Calculated properties

1. ZrRh8Sb2 [Immm], (001) surface, 6.1 Å film: HSEsol (remark: doubtful: it includes the strain energy of another functional's geometry) surface energy per unit area 2.14 J m⁻²
2. CoNiGe [P$\bar{6}$2m], (10$\bar{1}$0) facet, 11.4 Å slab: HSE06 (remark: doubtful: it includes the strain energy of another functional's geometry) surface energy per unit area -0.39 J m⁻²
3. FeRh$_{2}$Pt [I$\bar{4}$m2], (100) facet, 3.8 Å slab: SevenNet-0 (machine-learned potential) surface energy per unit area 1.79 J m⁻²
4. LaTaO4 [I41/a], (001) surface, 5.7 Å film: PBEsol surface energy per unit area 0.72 J m⁻²
5. Zr4PtGa [I422], (100) surface, 13.3 Å film: PET-OMat-S (machine-learned potential) surface energy per unit area 1.69 J m⁻²
6. Ba$_{2}$Au$_{2}$Sn [Immm], (100) facet, 7.1 Å slab: LDA surface energy per unit area 0.93 J m⁻²
7. IrNi$_{2}$Sb$_{6}$ [P$\bar{3}$1m], (11$\bar{2}$0) facet, 13.3 Å slab: HISS (remark: doubtful: it includes the strain energy of another functional's geometry) surface energy per unit area 1.19 J m⁻²
8. Y$_{4}$CoPd [C2/c], (110) facet, 12.7 Å slab: mBEEF (remark: doubtful: it includes the strain energy of another functional's geometry) surface energy per unit area 0.85 J m⁻²
9. tetragonal NaAcPb2S4 [I4/mmm], (1 0 0) surface, thickness t = 11.8 Å: HSEsol (remark: doubtful: it includes the strain energy of another functional's geometry) surface energy per unit area 0.31 J m⁻²
10. Mg$_{5}$In [R32], (10$\bar{1}$0) facet, 7.9 Å slab: WC (remark: doubtful: it includes the strain energy of another functional's geometry) surface energy per unit area 0.83 J m⁻²
11. CaTcF$_{6}$ [Fm$\bar{3}$m], (001) facet, 8.3 Å slab: SevenNet-l3i5 (machine-learned potential) surface energy per unit area 0.30 J m⁻²
12. Y2LuScO6 [P21/c], (010) surface, 5.5 Å film: PBEsol surface energy per unit area 1.39 J m⁻²
13. BaScAuTe3 [Cmcm], (110) surface, 4.2 Å film: BEEF-vdW (remark: doubtful: it includes the strain energy of another functional's geometry) surface energy per unit area 0.47 J m⁻²
14. Np [P4/nmm], (100) surface, 11.4 Å film: PET-OMat-S (machine-learned potential) surface energy per unit area 1.50 J m⁻²
15. ZrCr$_{2}$Al$_{4}$ [I4/mmm], (101) facet, 7.9 Å slab: r2SCAN surface energy per unit area 1.77 J m⁻²
16. HfFePtAl [F$\bar{4}$3m], (110) facet, 4.4 Å slab: HSE06 (remark: doubtful: it includes the strain energy of another functional's geometry) surface energy per unit area 1.49 J m⁻²
17. Ag3Sn [I4/mmm], (100) surface, 6.3 Å film: PET-MAD-S 1.6 (machine-learned potential) surface energy per unit area 0.81 J m⁻²
18. CaNiIn$_{4}$ [Cmcm], (110) facet, 4.2 Å slab: r2SCAN+rVV10 surface energy per unit area 1.04 J m⁻²
19. Nb$_{3}$CN$_{2}$ [Immm], (001) facet, 4.7 Å slab: PBEsol surface energy per unit area 2.25 J m⁻²
20. TaNb$_{3}$C$_{2}$N$_{2}$ [P$\bar{6}$m2], (11$\bar{2}$0) facet, 6.0 Å slab: r2SCAN surface energy per unit area 3.04 J m⁻²
21. Mn4RhCo3 [I4/mmm], (100) surface, 4.0 Å film: PBEsol surface energy per unit area 2.63 J m⁻²
22. Ca$_{2}$YAu$_{2}$AgIn$_{3}$ [Amm2], (010) facet, 20.3 Å slab: MACE-MPA-0 (machine-learned potential) surface energy per unit area 0.77 J m⁻²
23. V [Fd$\bar{3}$m], (001) facet, 4.6 Å slab: PET-OMat-S (machine-learned potential) surface energy per unit area 2.64 J m⁻² [experiment: V (bcc, Im-3m): mean surface energy = 2.5 J/m²]
24. BaNiSn [P2$_{1}$3], (001) facet, 13.7 Å slab: PBEsol (remark: doubtful: this method may have relaxed the cell to another structure than the given one) surface energy per unit area 0.85 J m⁻²
25. RhPd$_{5}$ [P4/mmm], (101) facet, 10.6 Å slab: PBEsol surface energy per unit area 2.09 J m⁻²
26. Cs$_{2}$NbSeCl$_{5}$ [I4mm], (100) facet, 10.9 Å slab: HSE06 surface energy per unit area 0.08 J m⁻²
27. Li$_{4}$BaBi$_{2}$ [R$\bar{3}$m], (10$\bar{1}$0) facet, 5.6 Å slab: PET-OMat-S (machine-learned potential) (remark: doubtful: the cells may differ in a second way, such as a distortion that only some of them made, so their differences needn't come from the stated change) surface energy per unit area 0.47 J m⁻²
28. SrZn$_{2}$Sn$_{2}$ [P2$_{1}$/m], (100) facet, 18.7 Å slab: r2SCAN surface energy per unit area 0.63 J m⁻²
29. LuZn$_{2}$ [Imma], (110) facet, 5.5 Å slab: PET-OMAD-S (machine-learned potential) surface energy per unit area 1.43 J m⁻²
30. KScSe$_{2}$ [R3m], (11$\bar{2}$0) facet, 17.7 Å slab: optB88-vdW (remark: doubtful: it includes the strain energy of another functional's geometry) surface energy per unit area 0.63 J m⁻²
31. BeZn2SeTe2 [P3m1], (11-20) surface, 6.1 Å film: PBEsol surface energy per unit area 0.39 J m⁻²
32. Rb$_{2}$TeCl$_{2}$Br$_{4}$ [I4/m], (101) facet, 12.2 Å slab: HSE06 (remark: doubtful: the cells may differ in a second way, such as a distortion that only some of them made, so their differences needn't come from the stated change) surface energy per unit area 0.03 J m⁻²